* HfZrO4 (P-1), Ca on Zr's site, an ordered alloy: r2SCAN with HSE06 band edges + a polaron self-interaction correction (remark: a charge may not be stable; such peaks were too low in GaN) luminescence band maximum for radiative capture of an electron by the defect with charge -1 3.05 eV
* ordered Mg0.75Cd0.25Te (P-43m), point defect Nb_Mg, chemically ordered alloy: r2SCAN+rVV10 with HSE06 band edges (remark: such peaks were too low in GaN) free-to-bound emission peak (radiative hole capture, initial q = 0) 1.65 eV
* luzonite Ga3AlAs4 (P-43m), W on Ga's site, an ordered alloy: r2SCAN with HSE06 band edges (remark: such peaks were too low in GaN) free-to-bound emission peak (radiative hole capture, initial q = 0) 0.92 eV
* ordered inverse spinel SnZn2O4 (P4122), point defect Pd_Sn: r2SCAN with HSE06 band edges (remark: such peaks were too low in GaN) luminescence band maximum for radiative capture of an electron by the defect with charge +1 2.09 eV